- Ba2Y2Ag2S2TeSe3 (Cm): DFT-HSE06 (remark: doubtful: it includes the strain energy of another functional's geometry) formation energy referenced to the Cmcm phases of BaYAgSSe2 and BaYAgSTe2 2.997 meV per atom